Computed values

| Crystal | Space group | Case | Method | Remark | Result |
|---|---|---|---|---|---|
| pristine W(110) | - | reaction Hf(OtBu)4 → Hf(OtBu)3* + OtBu* (Hf(OtBu)4 = tetrakis(tert-butoxo)hafnium) at a full inhibitor layer of butanethiol (bound by BuSH → C4H9* + S* + ½ H2; 2.7 per nm²), at a gas pressure of 10 Pa, in a 1.48 nm² simulation cell | transition-state theory on rev-vdW-DF2//r2SCAN+rVV10 | not checked against measurements; the inhibitors move aside, over an unknown barrier; with estimated vibrations | log10 k<sub>fwd</sub> (k<sub>fwd</sub> in s⁻¹, adsorbed reactant) at 250 °C -22.2 |
| Nb<sub>2</sub>B<sub>3</sub> | Cmcm, no. 63 | (010) single crystal, transport along [001], fully diffuse surface scattering (p = 0) | r2SCAN + a Boltzmann size-effect model | not checked against measurements; its bulk resistivity comes from a calculation that missed its lab check | electrical resistivity at T = 295 K for a square cross-section interconnect line with 5 nm width 23.6 μΩ cm; electrical resistivity at T = 295 K for a square cross-section interconnect line with 10 nm width 16.1 μΩ cm; electrical resistivity at T = 295 K for a square cross-section interconnect line with 20 nm width 12.3 μΩ cm |